Calculated properties

Cl substituting for Ti at the (101) twin boundary in C54 TiSi2, 1.24 solute atoms per nm², with a the shortest axis and c the longest | DFT (r2SCAN) | min. Cl-Si interatomic distance, d_min: 2.31 Å | min. Cl-Ti interatomic distance, d_min: 2.52 Å | net atomic charge of the Cl solute from Bader analysis: -0.90 e | expansion normal to the boundary relative to the clean boundary: 0.04 Å
Cl at the asymmetric 104° grain boundary (2 -3 5)/(-1 0 -1) in MnP-type NiSi, lowest arrangement found, 3.16 solute atoms per nm² | DFT (r2SCAN) (remark: the solute changed the boundary's structure; a lower structure may exist) | min. Cl-Si interatomic distance, d_min: 2.08 Å | ⟨q_Bader⟩ of solute Cl: -0.64 e | average Voronoi volume of the Cl solute atoms: 20.2 Å³
Cl substituting for Co at the Σ5 (310)[001] symmetric tilt grain boundary in fluorite CoSi2, 1.12 solute atoms per nm² | DFT (r2SCAN) (remark: a lower structure may exist) | min. Cl-Si interatomic distance, d_min: 2.32 Å | min. Cl-Co interatomic distance, d_min: 2.33 Å | net atomic charge of the Cl solute from Bader analysis: -0.76 e | expansion normal to the boundary relative to the clean boundary: 0.06 Å